{"compound": "HNMe2 adsorbed on GaN(10-10), with one F on each top Ga and one H on each top N", "system": "non-dissociative adsorption, θ = 1.01 nm⁻²", "method": "r²SCAN+rVV10", "remark": "not checked against measurements", "adsorption energy (negative if bound) [eV]": -0.96}
{"compound": "a-In–Ga–Zn–O with cation ratio In:Ga:Zn = 2:1:1", "system": "O atom (neighbours Zn at 1.96 Å (which has 4 O), In at 2.12 Å (6 O), In at 2.22 Å (6 O), In at 2.32 Å (5 O); 2.15 Å from the defect) at an O vacancy (charge 0; the missing O was bonded to 3 In and 1 Zn; nearest metals In at 1.8 Å, Zn at 2.1 Å, In at 2.3 Å, In at 2.3 Å and Ga at 3.3 Å)", "method": "LAK with a full core hole on r²SCAN geometries", "remark": "such values missed their lab check; a learned potential made the glass", "shift in the O K-edge absorption threshold with respect to the same atom without the defect [eV]": -0.32, "O K-edge XAS spectral centroid relative to that of the same atom in the absence of the defect [eV]": 0.05}
{"compound": "initially bare Si(100), with buckled dimers (p(2×2)), after adding 10.2 Cl per nm²", "system": "one impact of a neutral 50 eV Ar atom, incident along the normal, aimed at a point 0.1 Å from the middle of the widest gap between the top atoms, on a line that passes 0.29 Å from Cl 1.1 Å below the top and 0.60 Å from Si 3.0 Å below the top, slab at 0 K, depths below the host's highest atom, negative above it", "method": "r²SCAN molecular dynamics", "remark": "one trajectory, not a mean", "kinetic energy of the projectile at t = 35.3 fs [eV]": 3.29, "kinetic energy of the projectile at t = 52.4 fs [eV]": 2.17, "kinetic energy of the projectile at t = 123.2 fs [eV]": 0.35, "kinetic energy of the projectile at t = 206.6 fs [eV]": 0.30, "kinetic energy of the projectile at t = 290.3 fs [eV]": 0.29, "kinetic energy of the projectile at t = 374.3 fs [eV]": 0.29}
{"compound": "a-InZnO (In:Zn = 1:5)", "system": "Zn atom (bonded to 3 O and 1 H; to 4 O without the defect; 1.78 Å from the defect) at an O vacancy holding one H (charge -1; as H on metal; the missing O was bonded to 4 Zn; nearest metals Zn at 1.9 Å, Zn at 1.9 Å, Zn at 2.0 Å, Zn at 2.5 Å and In at 3.0 Å)", "method": "LAK on r²SCAN geometries", "remark": "such values missed their lab check; a learned potential made the glass; it may ionize in a larger cell; metals trap two of the electrons, and in HSE06 such forms are almost never as stable as charge +1", "electric quadrupole interaction constant C_Q(⁶⁷Zn) [MHz]": 23.1}